Computed values

Calculations on neutral antisite vanadium on the phosphorus sublattice in a sheet of vanadyl phosphate (28-atom host supercell) with r²SCAN+D3(BJ) yield an electron affinity χ of 6.11 eV. With DFT (PBEsol), we obtain for CuSc₅Se₈ (F4̄3m) a ΔHf of -1.49 eV per atom. With r2SCAN meta-GGA, we obtain for In₇P₂Sb₅ (P1) a unit-cell parameter a of 4.505 Å, a unit-cell edge length b of 7.799 Å and a lattice parameter c of 13.48 Å. Calculations on a neutral indium monovacancy (V_In) (site 3 of 3) in AsGa₄In₃P₆ (Cm) (28-atom host supercell) with r2SCAN meta-GGA yield an average outward displacement of the defect's nearest neighbors of -0.106 Å and a greatest distance moved by any host atom of 0.279 Å. Calculations on the (101) surface of Ti4TaAl5 (P4/mmm) (8.3 Å film) with r2SCAN meta-GGA yield an average DOS within approximately ±0.2 eV of the Fermi level of 0.932 states/eV per atom. With DFT (PBEsol), we obtain for a neutral nickel monovacancy (V_Ni) (4-fold site) in nickel metasilicate (C2/c) (40-site supercell, all Δμ = 0 relative to the elemental phases) a ΔEf of 1.42 eV. With MS1, we obtain for aluminum on the zirconium site (Al_Zr) in dizirconium silicide (I4/mcm) (1 out of 16) (remark: doubtful: it includes the strain energy of another functional's geometry) a substitution energy E_sub of 1.30 eV. Calculations on iron on the cobalt site (Fe_Co) in Al₂CoMnRh₂Ti₂ (P4̄m2) (1 out of 4) with HISS (remark: doubtful: the average over energy may be far from the value at the Fermi level itself, and can even change the other way) yield an average DOS within approximately ±0.4 eV of the Fermi level of 0.323 states/eV per atom. With DFT (PBEsol), we obtain for Ca₃N₃W (0001) (P6₃/m) (film thickness 12.5 Å) an average DOS within approximately ±0.2 eV of the Fermi level of 0.338 states/eV per atom. With r2SCAN meta-GGA, we obtain for Nb6NiCu (I4/mmm) a V/N of 16.3 Å^3/atom. Calculations on AuCl₂K (C2/m) with HSE06 hybrid DFT yield a calculated minimum direct band gap of 5.420 eV. With r2SCAN meta-GGA, we obtain for Ga₄InMgO₈ (F4̄3m) a ΔHf of -2.07 eV per atom.